Simulation summary

With rev-vdW-DF2, we obtain for the dissociation step cyclo[CH(O)CHCHCHCHCH]_ads → C6H6_ads + O_ads on the Ir(111) slab a dTS(O-C), breaking bond of 1.90 Å, an absolute value of the transition-state imaginary frequency, frozen slab of 386 cm-1, a net QTAIM charge on the adsorbate in the transition state of -0.67 e and a change in forward activation energy on including zero-point energy of -0.05 eV.
With rev-vdW-DF2, we obtain for the surface reaction cyclo[CH(O)CH2CH2CHCHCH](ads) → chd(ads) + O(ads) on Mo(110) (chd: 1,3-cyclohexadiene) a dTS(O-C), breaking bond of 1.81 Å, an absolute value of the transition-state imaginary frequency, frozen slab of 428 cm-1, a net QTAIM charge on the adsorbate in the transition state of -1.55 e and a change in forward activation energy on including zero-point energy of -0.05 eV.
With rev-vdW-DF2, we obtain for the surface reaction cyclo[CH(O)CH2CH2CHCHCH](ads) → chd(ads) + O(ads) on Ru(0001) (chd: 1,3-cyclohexadiene) a dTS(O-C), breaking bond of 1.99 Å, an absolute value of the transition-state imaginary frequency, frozen slab of 408 cm-1, a net QTAIM charge on the adsorbate in the transition state of -0.84 e and a change in forward activation energy on including zero-point energy of -0.08 eV.
Calculations on the reaction HCOOH* → CHOH* + O* on Rh(111) precovered with 3.0 CH2CHCH2 per nm² (1.01 nm² cell) with rev-vdW-DF2 yield a dTS(O-C), breaking bond of 2.07 Å, an absolute value of the transition-state imaginary frequency, frozen slab of 350 cm-1, a net QTAIM charge on the adsorbate in the transition state of -0.64 e and a change in forward activation energy on including zero-point energy of -0.03 eV.